{"formula": "tellurobismuthite (bismuth(III) telluride)", "case": "substitutional Ru impurity at the Bi site", "xc": "r2SCAN+rVV10", "Bader charge on Ru for defect charge state q = +1 [e]": 0.25, "Bader charge on Ru for defect charge state q = 0 [e]": 0.20, "Bader charge on Ru for defect charge state q = -1 [e]": 0.09}